DFT results

With r2SCAN with HSE06 band edges, we obtain for a N-for-O substitution in zinc oxysulfate (P2₁/m, No. 11) (site 2e at 0.13 0.25 0.01, in the growth that favours it most) a formation energy with Fermi level in mid gap of 3.18 eV.

Calculations on a N-for-O substitution in aragonite-type strontium carbonate (site 4c at 0.1 0.25 0.59, in the growth that favours it most) with r2SCAN with HSE06 band edges (remark: further charges may be stable) yield a formation energy with Fermi level in mid gap of 2.15 eV.

Calculations on the (100) surface of Ru2Ge3 (Pbcn) (ending in Ge over 2 Ru) with r2SCAN yield a work function of 4.69 eV.

With r2SCAN, we obtain for a neutral vacancy on the P sublattice in Mn₃P (I-4, No. 82) (P-rich) a formation energy of 2.75 eV.